Computed values

Ti vacancy in a stack of amorphous Ta2O5 between TiN(001) electrodes with 5.2 more O per nm², outermost electrode layer at interface 1, site coordinated by 5 N + 1 O, 8.6×10¹³ cm⁻² | PBEsol (remark: one site in one model; only its sign was checked against measurements) | ΔΦe, positive for increasing effective work function: 0.02 eV